DFT results

r2SCAN with HSE06 band edges predicts that Ba-site K in BaAl2O(BO3)2 (#155) (remark: further charges may be stable) has a luminescence band width at room temperature for capture of an electron by the defect with charge 0 of 0.81 eV.
r2SCAN+rVV10 with HSE06 band edges gives Tb-site Zr in Cs3Tb2DyS6 (#12) (remark: further charges may be stable) a luminescence band width at room temperature for capture of a hole by the defect with charge 0 of 0.35 eV.